compound & space group & case & functional & remark & result \\
\hline
monoclinic MgCd3Hg3Te7 & Cm & Sb_Te (site 2 of 7), 1 in 21 & PBEsol & - & calculated occupied-unoccupied gap 0.000 eV \\
V10Co & C2/m & (001) surface, 11.1 Å film & r2SCAN & - & density of states within about 0.2 eV of the Fermi energy 1.142 states/eV per atom \\
TlHF2 & - & (100) thin film, about 9 Å thick (on the ordered crystal's own axes), with Br for the outermost F & HSE06 & - & E_vac − E_VBM 7.64 eV \\
BaAu3Ga2 & P6/mmm & - & HISS & - & density of states within about 0.4 eV of the Fermi energy 0.388 states/eV per atom \\
CaY4Pt5 & P4/mmm & (101) surface, 6.8 Å film & r2SCAN & - & density of states within about 0.2 eV of the Fermi energy 0.495 states/eV per atom \\
tetragonal TaMo2CrN2 & P4mm & W_Ta, 1 in 4 & MS0 & - & density of states within about 0.4 eV of the Fermi energy 0.361 states/eV per atom; electron spin polarization in an energy window around EF 8.44 %; total spin magnetic moment of the cell 6.798 μ_B; maximum local spin moment 2.108 μ_B \\
monoclinic Y3LuW4N12 & C2 & - & PBEsol & - & V/N 14.5 Å^3/atom \\
orthorhombic Sn2STe (010) surface & Pmc2_1 & 9.2 Å film & PBEsol & doubtful: the cells may differ in a second way, such as a distortion that only some of them made, so their differences needn't come from the stated change & calculated band gap 0.58 eV \\